First-principles data

Q: What does r2SCAN+rVV10 give for the etch step (*O)3Si(CH3) + HF(g) + HF(g) → (*O)3SiF + CH4(g) + HF(g) (HF replacing CH3, with a second HF as the proton's relay) on amorphous SiO2 with 4.1 Si-CH3 per nm² (at the Si that starts bonded to O at 1.62, O at 1.64, O at 1.67 and C at 1.85 Å, whose 1.85 Å bond breaks, 1.45 nm² cell) (remark: one patch of a glass that a learned potential made; one site of one small amorphous model)?
A: The transition-state imaginary frequency ν‡ (lower limit) is 1168 cm⁻¹.

Q: What does r2SCAN+rVV10 give for the reaction MoOF4 → MoOF4* (in which the surface's Si-H bond parts) on Si(100)-(2×1), with one H on each dimer atom (1.18 nm² cell) (remark: its electronic state is in doubt)?
A: The lower bound on ν<sub>imag</sub> of the transition state is 25 cm⁻¹.